{"compound": "BaCaTi2O6 (barium calcium titanium oxide)", "space_group": "Amm2", "method": "DFT (PBE)", "a-axis length [angstrom]": 7.848, "lattice parameter b [angstrom]": 5.647, "lattice constant c [angstrom]": 5.730, "mass per unit volume [g/cm3]": 4.827, "mean nearest-neighbor separation [angstrom]": 2.026}
{"compound": "BeBrCl", "space_group": "Pbam", "system": "uniaxially strained by -3% along [001]", "method": "r2SCAN+rVV10", "volume per atom [Å³/atom]": 23.7}
{"compound": "HfZr3C3N", "space_group": "R3m", "system": "+0.8% biaxial strain in the (11-20) plane", "method": "DFT (PBEsol)", "calculated band-gap energy [eV]": 0.00}
{"compound": "BaSr2MgGe2O8", "space_group": "P-3m1", "system": "-1.5% biaxial strain in the (0001) plane", "method": "rigid-ion Morse (force field)", "volume per atom [Å³/atom]": 14.1}
{"compound": "siegenite (CoNi2S4)", "system": "under 12 GPa", "method": "PET-OMat-S (machine-learned potential)", "volume per atom [Å³/atom]": 13.6}
{"compound": "Al8P4Sb3As", "space_group": "R3m", "system": "-4.5% isotropic strain within the (0001) plane", "method": "DFT (PBEsol)", "energy relative to the unstrained structure [meV atom⁻¹]": 47.06, "average in-plane stress (tensile positive) [GPa]": -7.133}
{"compound": "TiVO4 (titanium vanadium oxide)", "space_group": "P-42_1m", "system": "+3% strain along the [110] axis, no transverse cell relaxation", "method": "DFT (PBEsol)", "calculated band-gap energy [eV]": 0.00}
{"compound": "Zn5SeTe4", "space_group": "Imm2", "system": "+1.5% isotropic strain within the (001) plane", "method": "DFT (r2SCAN)", "distance from Zn to its farthest first-shell neighbor [angstrom]": 2.667, "relative change in the (001) interplanar spacing [%]": -1.728}
{"compound": "Sc3In2N5 (scandium indium nitride)", "space_group": "C2/m", "method": "DFT (PBE)", "volume per atom [Å³/atom]": 12.2}
{"compound": "Li2H2SbCl", "space_group": "Pm", "system": "at 5 GPa", "method": "DFT (PBE)", "calculated band-gap energy [eV]": 0.00}
{"compound": "Cd2PbSSe2", "space_group": "I-4m2", "system": "lattice fixed to that of Cd2HgSSe2", "method": "DFT-LDA", "remark": "doubtful", "reciprocal of the direction-averaged inverse hole effective mass [m0]": 0.854}
{"compound": "Ti2NbN3 (titanium niobium nitride)", "space_group": "I4/mmm", "method": "DFT (PBE)", "volume per atom [Å³/atom]": 10.1}